formula  symmetry  system  method  force from third-order IFCs as % of that from second-order IFCs at classical thermal displacements  % of heat-carrying phonon scattering from 4ph processes  Wigner coherence term as a percentage of total κ_L
Sc2O3  R-3c  at 300 K  r²SCAN  14  4  3
BaHo2CuO5  Pnma, No. 62  absolute temperature 300 K  r²SCAN  15  5  10
AgCu2VSe4  P-42m, No. 111  absolute temperature 600 K  r²SCAN  29  30  6
Er3CuGeS7  P63, No. 173  absolute temperature 600 K  r²SCAN  25  13  25
BaAlSiH  P3m1  at 300 K  r²SCAN  20  5  1
BaSr3S4  P4/mmm, No. 123  absolute temperature 600 K  r2SCAN+rVV10  25  13  5
CaPtIrO6  P-31c, No. 163  absolute temperature 600 K  r²SCAN  20  9  6
4H-Ge  P63/mmc  at 300 K  r²SCAN  15  7  0.00
MnP2O8  C2/c  at 600 K  r2SCAN+U  19  24  16
MgFeCrO4  P4122, No. 91  absolute temperature 600 K  r2SCAN+U  21  6  7
WO2F  C2/c  at 300 K  r2SCAN+U  16  13  4
SrMgCoF6  P-31c, No. 163  absolute temperature 300 K  r2SCAN+U  22  9  12